Calculated properties

## amorphous Al2O3 with 7.2 OH per 100 Å² of surface, reaction O-H* + MoO2Cl2 → O-MoO2Cl* + HCl at a full inhibitor layer of butylamine (bound by BuNH2 + OH* → C4H10N* + H2O; 3.6 per nm²), 1.11 nm² surface unit cell
rev-vdW-DF2//r²SCAN+rVV10 results
remark: not checked against measurements; one patch of a glass that a learned potential made; the separated products may be too high; the slab has a lower form
ΔE_rxn (separated reactants → separated products): -0.17 eV

## the reaction SiH3OC(CH3)(CHC(CH3)(O))* → SiH2OC(CH3)(CHC(CH3)(O))* + H* on Ru/Si-terminated CsCl-type RuSi(110)
rev-vdW-DF2 results
remark: this method missed its lab check; it probably has a faster way to split
saddle-point energy with respect to the gaseous reactant: -1.93 eV

## low-density amorphous structure of InGaZnO4 at 5.24 grams per cubic centimetre, Zn atom (bonded to 5 O; 2.75 Å from the defect) at interstitial H (charge -1; as a hydroxyl; nearest metals Zn at 2.4 Å, In at 2.7 Å, Zn at 2.8 Å, In at 2.9 Å and In at 2.9 Å)
r²SCAN results
remark: not checked against measurements; a learned potential made the glass; it may ionize in a larger cell; metals trap two of the electrons, and in HSE06 such forms are almost never as stable as charge +1; without the cell's charged background, about 0.2 eV higher per unit of positive charge; with the core hole its sign may differ
initial-state contribution to the Zn 1s binding energy shift from the average over Zn atoms in the defect-free film: -0.17 eV
initial-state ΔBE(Zn 1s) vs. the same atom without the defect: 0.02 eV

## antimonselite (Sb2Se3), hydrogen-on-selenium substitution (HSe), Wyckoff position 4c, coordinated by 3 Sb at an average distance of 2.87 Å
DD-RSH-CAM results
remark: this method missed its lab check
E(+/−) - E_VBM: 1.02 eV
E_CBM - E(+/−): 0.38 eV

## gas-phase dissociative electron attachment e⁻ + nBuNH2 → CH3CH2CH2CH2NH⁻ + H, parent molecule: butylamine
B2GP-PLYP-D3(BJ)//ωB97X-D3(BJ) results
remark: not checked against measurements
reaction threshold energy from thermochemistry at 0 K: 3.54 eV

## oxygen–mercury neutral-atom pair in isolation, unrestricted formalism, lowest electronic state obtained
scalar-relativistic r²SCAN results
⟨S²⟩ at 1.1 Å: 0.00
⟨S²⟩ at 1.2 Å: 0.00
⟨S²⟩ at 1.3 Å: 0.00
⟨S²⟩ at 1.4 Å: 0.00
⟨S²⟩ at 1.5 Å: 0.00
⟨S²⟩ at 1.6 Å: 0.00

## amorphous TiO2 with 4.1 OH per 100 Å² of surface, tricarbonyl(trimethylenemethane)ruthenium adsorbed on a full inhibitor layer of trimethoxy(propyl)silane (bound by Si(nPr)(OMe)3 + H* → SiC5H13O2* + CH4O; 2.0 per nm²), less one molecule per cell,, 1.46 nm² surface unit cell
rev-vdW-DF2//r²SCAN+rVV10 results
remark: not checked against measurements; one patch of a glass that a learned potential made
E_ads of the molecule (negative = bound): -0.68 eV

## Sc(cyclo[CCHCHCHCH]) adsorbed on Al/Sc-terminated Al3Sc(111)
rev-vdW-DF2 results
closest Sc(ads)–Al(surf) contact: 2.70 Å
shortest Sc-Sc bond length at the adsorbate/surface interface: 3.37 Å
closest C(ads)–Al(surf) contact: 2.15 Å
closest C(ads)–Sc(surf) contact: 2.48 Å
closest H(ads)–Sc(surf) contact: 2.23 Å
longest Sc–C bond in the adsorbed species: 2.49 Å

## the gas-phase ion-pair formation e⁻ + ReS3 → ReS2⁺ + S⁻ + e⁻
r²SCAN-D4//ωB97X-D3(BJ) results
remark: not checked against measurements; a ground state's spin is unsure
reaction threshold energy from thermochemistry at 0 K: 11.41 eV

## 4H-SiC (P6_3mc), tungsten-on-silicon substitution (WSi), 4H polytype, charge 0, spin 1, on the quasi-cubic site of Si, about C3v symmetry
DD-PBE0 on HSE06 geometries results
total spin population on the C atoms: 0.32 electrons
total spin population on the Si atoms: 0.33 electrons
total spin population on the W atoms: 1.36 electrons

## gaseous Al(NMe2)2⁻, singlet, anion of: bis(dimethylamido)aluminium
ωB97X-D3(BJ) results
aluminum–nitrogen distance (centre to ligand): 1.888 Å
bond angle ∠(N–Al–N): 100 °

## the reaction H2* → 2 H* on Al/Ni-terminated NiAl(110) precovered with 8.5 O per nm², 0.94 nm² cell
optB88-vdW//rev-vdW-DF2 results
remark: not checked against measurements
reaction energy relative to isolated adsorbed species, without coadsorbate interactions: 0.21 eV

## a-WO3 surface (4.1 OH nm⁻²) representing the native oxide of tungsten, reaction O-H* + MoO2Cl2 → O-MoO2Cl* + HCl at a full inhibitor layer of (dimethylamino)trimethylsilane (bound by SiMe3(NMe2) + H* → SiC3H9* + C2H7N; 2.7 per nm²), less one molecule per cell,, 1.46 nm² surface unit cell
r²SCAN+rVV10 results
remark: not checked against measurements; one patch of a glass that a learned potential made
transition-state energy referenced to the reactants at infinite separation: 0.58 eV
activation barrier from the adsorbed state: 1.33 eV
transition-state energy difference between the inhibited and uninhibited surfaces (inhibited − uninhibited, each at its best site): 0.87 eV
E(adsorbed products) − E(separated reactants): 0.30 eV
ΔE_rxn (separated reactants → separated products): 0.64 eV

## pseudomorphic Pd on bare WC(0001), ending in W, 3 monolayers
r²SCAN+rVV10 results
work function, φ: 5.17 eV
minimum interatomic distance between the first monolayer and substrate W: 2.68 Å
net atomic charge from Bader analysis, per first-layer atom: -0.33 e
absolute Hirshfeld spin moment per atom of the top layer: 0.28 Bohr magnetons
first moment of the top layer's d-projected DOS relative to EF: -1.54 eV

## the second intermediate in the aqueous cleavage of the Si-Si bond of SiH2(OH)-Si(SiH3)(GeH3)2 (a cluster model of SiGe) by F⁻, 3 further explicit waters, etchant at 1 mol/L, associative path; at this point: with the bond broken and a new group on the center
ωB97M-V/SMD//B3LYP-D4 results
q_IAO(central Si): 1.44 e
charge of the departing Si atom in the intrinsic atomic orbital basis: -0.42 e
Wiberg bond index of the newly formed Si–F bond: 0.60

## gas-phase ion-pair formation e⁻ + AlH2(NMe2) → AlH2⁺ + NMe2⁻ + e⁻
CCSD(T)//ωB97X-D3(BJ) results
remark: not checked against measurements
reaction threshold energy from thermochemistry at 0 K: 10.72 eV

## amorphous In-Ga-Zn oxide (In:Ga:Zn = 2:2:1), O atom (bonded to 1 In, 2 Ga and 1 Zn at 1.84 to 2.24 Å), defect-free, quenched sample 8
HSE06 on r²SCAN geometries results
remark: such values missed their lab check; a learned potential made the glass
¹⁷O NMR quadrupolar coupling parameter C_Q: -3.26 MHz

## gas-phase electron-impact dissociative ionization ZrCl4(AsH3) + e⁻ → Cl⁺ + ZrCl3(AsH3) + 2e⁻
PBE0-D3(BJ)//ωB97X-D3(BJ) results
remark: not checked against measurements
reaction threshold energy from thermochemistry at 0 K: 17.66 eV

## gaseous MoCl4(NCMe)2, name: bis(acetonitrile)tetrachloromolybdenum
B2GP-PLYP-D3(BJ)//ωB97X-D3(BJ) results
remark: not checked against measurements
IP_vert: 7.54 eV
adiabatic ionization energy: 7.12 eV
vertical electron affinity EA_v: 2.15 eV
adiabatic electron affinity: 2.47 eV
vertical electron detachment energy of the anion: 2.69 eV

## clean Ge(001)-2×1, strained by −1.5% in its plane, reaction AsH3(g) → AsH2* + H* (dissociative adsorption) at the two atoms of one dimer (bare Ge and bare Ge), 2.48 nm² cell
r²SCAN+rVV10 results
remark: not checked against measurements
E_ads before reaction (negative = bound): -0.82 eV
ΔE_rxn from the separated reactants to the product: -1.75 eV

## AgCd (Pm-3m), r2SCAN structure
r²SCAN results
remark: the lattice has imaginary phonons at 295 K in one or more functionals
G/A (ballistic) across (001): 0.829 ×10¹⁵ S/m²
G/A (ballistic) across (110): 0.805 ×10¹⁵ S/m²
G/A (ballistic) across (111): 0.855 ×10¹⁵ S/m²

## α-quartz SiO2 (P3221), interstitial H next to interstitial H, net spin 1 μB at charge -1 and 0 μB at charge -2
DD-r²SCAN results
remark: one charge is never the lowest (negative U); the pair isn't bound at some charges; such values missed their lab check
vertical PL energy, conduction band electron captured by the defect at q = -1: 0.24 eV
E_abs for electron photoemission to the conduction band from q = -2 (vertical): 5.70 eV
vertical luminescence energy for valence-band hole capture, initial defect charge -2: 4.88 eV
vertical optical ionization energy, hole to the valence band, initial charge state -1: 10.34 eV

## InAs (F-43m) with C replacing 3.12% of the As atoms (5.6×10²⁰ cm⁻³), without spin-orbit coupling, r2SCAN+rVV10 cell size and shape kept as before doping, periodically spaced neutral dopants
TASK on r²SCAN geometries results
remark: not checked against measurements
hole Fermi energy measured down from the top of the valence band: 0.178 eV
EC − EF: 0.741 eV

## cubic ZrN (zirconium nitride) (Fm-3m), under (001)[110] shear, all other stress components relaxed
RPBE results
Cauchy shear stress at 21% shear strain: 23.8 GPa
Cauchy shear stress at 24.5% shear strain: 26.0 GPa
Cauchy shear stress at 28% shear strain: 26.8 GPa
Cauchy shear stress at 31.5% shear strain: 26.3 GPa
Cauchy shear stress at 35% shear strain: 24.0 GPa